Computed values

gas-phase formation of V(SiH3)Cl3 and HCl from VCl4 and SiH4 by silylation
functional: transition-state theory with Eckart tunneling on CCSD(T)//ωB97X-D3(BJ)
remark: not checked against measurements; its basis overbinds saddles with such heavy atoms, so the barrier is probably too low
log10 of the rate constant in cm³ molecule⁻¹ s⁻¹ (100 °C, high-pressure limit): -35.1
log10 of the rate constant in cm³ molecule⁻¹ s⁻¹ (200 °C, high-pressure limit): -30.2
log10 of the rate constant in cm³ molecule⁻¹ s⁻¹ (300 °C, high-pressure limit): -27.0
log10 of the rate constant in cm³ molecule⁻¹ s⁻¹ (400 °C, high-pressure limit): -24.7

the gas-phase protolysis Pt(CH3)CpF2 + HF → PtCpF3 + CH4
functional: transition-state theory with Eckart tunneling on r2SCAN-D4//ωB97X-D3(BJ)
remark: the same calculation in ωB97M-V missed its lab check on rates
log10 of the rate constant in cm³ molecule⁻¹ s⁻¹ (100 °C, high-pressure limit): -39.8
log10 of the rate constant in cm³ molecule⁻¹ s⁻¹ (200 °C, high-pressure limit): -34.0
log10 of the rate constant in cm³ molecule⁻¹ s⁻¹ (300 °C, high-pressure limit): -30.3
log10 of the rate constant in cm³ molecule⁻¹ s⁻¹ (400 °C, high-pressure limit): -27.6

gas-phase ligand exchange Ir(EtCp)(CO)2 + AlCl3 → IrCl(CO)2 + Al(EtCp)Cl2
functional: transition-state theory with Eckart tunneling on PBE0-D3(BJ)//ωB97X-D3(BJ)
remark: not checked against measurements; in ωB97M-V at 300 °C it's limited by the products' separation, so only an upper bound; the pair may be trapped as a complex
log10 of the rate constant in cm³ molecule⁻¹ s⁻¹ (100 °C, high-pressure limit): -28.2
log10 of the rate constant in cm³ molecule⁻¹ s⁻¹ (200 °C, high-pressure limit): -24.0
log10 of the rate constant in cm³ molecule⁻¹ s⁻¹ (300 °C, high-pressure limit): -21.3
log10 of the rate constant in cm³ molecule⁻¹ s⁻¹ (400 °C, high-pressure limit): -19.5

gas-phase formation of In(SiCl3)(CH3)2 and SiCl3CH3 from In(CH3)3 and Si2Cl6 by silylation
functional: transition-state theory with Eckart tunneling on r2SCAN-D4//ωB97X-D3(BJ)
remark: not checked against measurements; a lower saddle may exist
log10 of the rate constant in cm³ molecule⁻¹ s⁻¹ (100 °C, high-pressure limit): -29.0
log10 of the rate constant in cm³ molecule⁻¹ s⁻¹ (200 °C, high-pressure limit): -26.3
log10 of the rate constant in cm³ molecule⁻¹ s⁻¹ (300 °C, high-pressure limit): -24.5
log10 of the rate constant in cm³ molecule⁻¹ s⁻¹ (400 °C, high-pressure limit): -23.2

the gas-phase protolysis SiH(N(CH3)2)3 + HCl → SiCl(N(CH3)2)3 + H2
functional: transition-state theory with Eckart tunneling on PBE0-D3(BJ)//ωB97X-D3(BJ)
remark: the same calculation in ωB97M-V missed its lab check on rates
log10 of the rate constant in cm³ molecule⁻¹ s⁻¹ (100 °C, high-pressure limit): -27.8
log10 of the rate constant in cm³ molecule⁻¹ s⁻¹ (200 °C, high-pressure limit): -24.7
log10 of the rate constant in cm³ molecule⁻¹ s⁻¹ (300 °C, high-pressure limit): -22.6
log10 of the rate constant in cm³ molecule⁻¹ s⁻¹ (400 °C, high-pressure limit): -21.2

homogeneous gas reaction in which RhCl(CO) oxidatively adds HF to afford RhHClF(CO)
functional: transition-state theory with Eckart tunneling on PBE0-D3(BJ)//ωB97X-D3(BJ)
remark: the same calculation in ωB97M-V missed its lab check on rates; needs a change of spin, so may be far slower; another path, which needs no crossing of spins, may set the rate; may be far slower at low pressure
log10 of the rate constant in cm³ molecule⁻¹ s⁻¹ (100 °C, singlet path, high-pressure limit): -19.6
log10 of the rate constant in cm³ molecule⁻¹ s⁻¹ (200 °C, singlet path, high-pressure limit): -18.1
log10 of the rate constant in cm³ molecule⁻¹ s⁻¹ (300 °C, singlet path, high-pressure limit): -17.0
log10 of the rate constant in cm³ molecule⁻¹ s⁻¹ (400 °C, singlet path, high-pressure limit): -16.3

SiHCl3 + SiHCl → SiHCl2SiHCl2 (insertion, gas phase)
functional: transition-state theory with Eckart tunneling on r2SCAN-D4//ωB97X-D3(BJ)
remark: the same calculation in ωB97M-V missed its lab check on rates; may be far slower at low pressure
log10 of the rate constant in cm³ molecule⁻¹ s⁻¹ (100 °C, high-pressure limit): -13.0
log10 of the rate constant in cm³ molecule⁻¹ s⁻¹ (200 °C, high-pressure limit): -13.3
log10 of the rate constant in cm³ molecule⁻¹ s⁻¹ (300 °C, high-pressure limit): -13.5
log10 of the rate constant in cm³ molecule⁻¹ s⁻¹ (400 °C, high-pressure limit): -13.6

gas-phase reaction Mo(N(CH3)2)4 + C6H5OH → Mo(OC6H5)(N(CH3)2)3 + HN(CH3)2, second reactant: a molecular model of a phenolic hydroxyl; surface modeled: an oxidised carbon mask, or a resist
functional: transition-state theory with Eckart tunneling on ωB97M-V//ωB97X-D3(BJ)
remark: not checked against measurements; overstated, as the saddle lies below the reactants
log10 of the rate constant in cm³ molecule⁻¹ s⁻¹ (100 °C, high-pressure limit): -14.1
log10 of the rate constant in cm³ molecule⁻¹ s⁻¹ (200 °C, high-pressure limit): -14.4
log10 of the rate constant in cm³ molecule⁻¹ s⁻¹ (300 °C, high-pressure limit): -14.6
log10 of the rate constant in cm³ molecule⁻¹ s⁻¹ (400 °C, high-pressure limit): -14.8

ligand-exchange pathway from InCl3 + BBr3 to InBrCl2 + BBr2Cl in the gas phase
functional: transition-state theory with Eckart tunneling on PW6B95-D3(BJ)//ωB97X-D3(BJ)
remark: not checked against measurements; overstated, as the saddle lies below the reactants
log10 of the rate constant in cm³ molecule⁻¹ s⁻¹ (100 °C, high-pressure limit): -12.2
log10 of the rate constant in cm³ molecule⁻¹ s⁻¹ (200 °C, high-pressure limit): -12.8
log10 of the rate constant in cm³ molecule⁻¹ s⁻¹ (300 °C, high-pressure limit): -13.2
log10 of the rate constant in cm³ molecule⁻¹ s⁻¹ (400 °C, high-pressure limit): -13.4

gas-phase protolysis Ru(CH3)Cp(CO)2 + CH3CH2OH → Ru(CH3CH2O)Cp(CO)2 + CH4
functional: transition-state theory with Eckart tunneling on PBE0-D3(BJ)//ωB97X-D3(BJ)
remark: the same calculation in ωB97M-V missed its lab check on rates; another path may be far faster
log10 of the rate constant in cm³ molecule⁻¹ s⁻¹ (100 °C, high-pressure limit): -42.2
log10 of the rate constant in cm³ molecule⁻¹ s⁻¹ (200 °C, high-pressure limit): -36.5
log10 of the rate constant in cm³ molecule⁻¹ s⁻¹ (300 °C, high-pressure limit): -32.7
log10 of the rate constant in cm³ molecule⁻¹ s⁻¹ (400 °C, high-pressure limit): -30.0

gas-phase protolysis YCp3 + CH3OH → Y(CH3O)Cp2 + CpH
functional: transition-state theory with Eckart tunneling on PW6B95-D3(BJ)//ωB97X-D3(BJ)
remark: the same calculation in ωB97M-V missed its lab check on rates
log10 of the rate constant in cm³ molecule⁻¹ s⁻¹ (100 °C, high-pressure limit): -16.1
log10 of the rate constant in cm³ molecule⁻¹ s⁻¹ (200 °C, high-pressure limit): -15.6
log10 of the rate constant in cm³ molecule⁻¹ s⁻¹ (300 °C, high-pressure limit): -15.3
log10 of the rate constant in cm³ molecule⁻¹ s⁻¹ (400 °C, high-pressure limit): -15.0

protonolysis reaction Sn(CH3)2(OH)2(g) + H2O(g) → Sn(CH3)(OH)3(g) + CH4(g)
functional: transition-state theory with Eckart tunneling on PBE0-D3(BJ)//ωB97X-D3(BJ)
remark: the same calculation in ωB97M-V missed its lab check on rates
log10 of the rate constant in cm³ molecule⁻¹ s⁻¹ (100 °C, high-pressure limit): -30.5
log10 of the rate constant in cm³ molecule⁻¹ s⁻¹ (200 °C, high-pressure limit): -27.1
log10 of the rate constant in cm³ molecule⁻¹ s⁻¹ (300 °C, high-pressure limit): -24.9
log10 of the rate constant in cm³ molecule⁻¹ s⁻¹ (400 °C, high-pressure limit): -23.2